[r2SCAN] GaAs (F-43m), ordered alloy with P on 1 of 4 As sites, neutral Ga4As3P cell of symmetry P-43m, in shear on (111) along [11-2], other stresses relaxed (remark: on a k-mesh that may miss the band edges): theoretical band gap (from the highest filled to the lowest empty level, so zero if the guest adds carriers, at 38.5% shear strain) = 0.00 eV, theoretical band gap (from the highest filled to the lowest empty level, so zero if the guest adds carriers, at 42% shear strain) = 0.00 eV, theoretical band gap (from the highest filled to the lowest empty level, so zero if the guest adds carriers, at 45.5% shear strain) = 0.00 eV, theoretical band gap (from the highest filled to the lowest empty level, so zero if the guest adds carriers, at 49% shear strain) = 0.00 eV
[HSE06 on r2SCAN geometries] Ge (No. 227), uniaxial tension along [100] superimposed on a constant hydrostatic pressure of 4 GPa, other stress components relaxed, stress and strain relative to the hydrostatic state (remark: on a coarse k-mesh that may miss the band edges): band gap (at r2SCAN's highest stress) = 0.00 eV
[HSE06] (02-21) twin boundary in corundum Al2O3 (remark: from thin grains and few k-points, so it can be tenths of an eV off): theoretical band gap = 6.89 eV, highest occupied level relative to the bulk valence band maximum = 0.26 eV, lowest empty level relative to the bulk conduction band minimum = -0.99 eV
[r2SCAN] AlN (No. 186), ordered alloy formed by replacing 1 out of every 6 Al atoms with Y, wurtzite-type, uncharged Al5YN6 cell in space group P31m, under pure shear stress along [-12-10] on (10-10), remaining stresses relaxed (remark: on a k-mesh that may miss the band edges): theoretical band gap (from the highest filled to the lowest empty level, so zero if the guest adds carriers, at 0% shear strain) = 4.08 eV, theoretical band gap (from the highest filled to the lowest empty level, so zero if the guest adds carriers, at 1.4% shear strain) = 4.04 eV, theoretical band gap (from the highest filled to the lowest empty level, so zero if the guest adds carriers, at 3.5% shear strain) = 3.98 eV, theoretical band gap (from the highest filled to the lowest empty level, so zero if the guest adds carriers, at 7% shear strain) = 3.85 eV, theoretical band gap (from the highest filled to the lowest empty level, so zero if the guest adds carriers, at 10.5% shear strain) = 3.71 eV, theoretical band gap (from the highest filled to the lowest empty level, so zero if the guest adds carriers, at 14% shear strain) = 3.58 eV
[HSE06] Σ9 (111)/(-1-15)[1-10] asymmetric tilt grain boundary in diamond-cubic Si (remark: from thin grains and few k-points, so it can be tenths of an eV off): theoretical band gap = 1.38 eV, highest occupied level relative to the bulk valence band maximum = -0.10 eV, lowest empty level relative to the bulk conduction band minimum = 0.16 eV
[HSE06 on r2SCAN geometries] C (No. 227), compression ∥ [111], all other σ_ij = 0 (remark: on a coarse k-mesh that may miss the band edges): band gap (at r2SCAN's highest stress) = 1.14 eV
[HSE06 on r2SCAN geometries] TaLiO3 (No. 161), LiNbO3-type, uniaxial tension along [10-11], other stress components relaxed (remark: past the first instability in r2SCAN; on a coarse k-mesh that may miss the band edges): band gap (at r2SCAN's highest stress) = 5.32 eV
[HSE06 on r2SCAN geometries] GaN (No. 186), hexagonal wurtzite, compressive loading parallel to [0001], cell otherwise free to deform (remark: on a coarse k-mesh that may miss the band edges): band gap (at r2SCAN's highest stress) = 3.24 eV
[r2SCAN] the (111) twin boundary in β-Ga2O3 (remark: from thin grains and few k-points, so it can be tenths of an eV off; the two grains' band edges are offset, which narrows the gap): theoretical band gap = 2.85 eV
[r2SCAN] Si3N4 (No. 176), β-Si3N4-type phase, compressive loading in the [10-10] direction, remaining stresses relaxed to zero (remark: on a k-mesh that may miss the band edges): theoretical band gap (at 10% compressive strain) = 3.95 eV, theoretical band gap (at 12% compressive strain) = 3.63 eV, theoretical band gap (at 13% compressive strain) = 3.48 eV, theoretical band gap (at 14% compressive strain) = 3.50 eV
[HSE06] the (401)[010] symmetric tilt grain boundary in rutile SnO2 (remark: from thin grains and few k-points, so it can be tenths of an eV off; the two grains' band edges are offset, which narrows the gap; a lower structure may exist): theoretical band gap = 2.15 eV, highest occupied level relative to the bulk valence band maximum = 0.47 eV, lowest empty level relative to the bulk conduction band minimum = -0.02 eV
[r2SCAN] La2O3 (No. 164), (0001) cleavage, A-type structure, cut between atomic planes 1.79 Å apart, with O outermost on both sides (remark: on a k-mesh that may miss the band edges): theoretical band gap (at a rigid opening of 1.4 Å) = 4.28 eV, theoretical band gap (at a rigid opening of 1.9 Å) = 4.29 eV, theoretical band gap (at a rigid opening of 2.6 Å) = 4.30 eV, theoretical band gap (at a rigid opening of 3.6 Å) = 4.29 eV
[HSE06] (302) symmetric tilt boundary about the [010] axis in rutile-phase TiO2 (remark: from thin grains and few k-points, so it can be tenths of an eV off; the two grains' band edges are offset, which narrows the gap; may depend on the cell's size; a lower structure may exist; the boundary is a wide layer): theoretical band gap = 3.38 eV, highest occupied level relative to the bulk valence band maximum = -0.15 eV, lowest empty level relative to the bulk conduction band minimum = 0.12 eV
[HSE06] (001) twinning interface in monoclinic HfO2 (remark: from thin grains and few k-points, so it can be tenths of an eV off; may depend on the cell's size): theoretical band gap = 5.90 eV, highest occupied level relative to the bulk valence band maximum = -0.07 eV, lowest empty level relative to the bulk conduction band minimum = 0.15 eV
[r2SCAN] SiC (No. 186), 4H, uniaxial tensile stress along [2-1-10] (remark: on a k-mesh that may miss the band edges): theoretical band gap (at 0% tensile strain) = 2.61 eV, theoretical band gap (at 1% tensile strain) = 2.53 eV, theoretical band gap (at 2.5% tensile strain) = 2.31 eV, theoretical band gap (at 5% tensile strain) = 1.86 eV, theoretical band gap (at 7.5% tensile strain) = 1.44 eV, theoretical band gap (at 10% tensile strain) = 1.06 eV
[r2SCAN] CaF2 (No. 225), (111) cleavage, C1 (fluorite) structure, split across an interplanar gap of 1.57 Å, exposing fluorine on each side (remark: on a k-mesh that may miss the band edges): theoretical band gap (rigidly separated, far apart) = 7.60 eV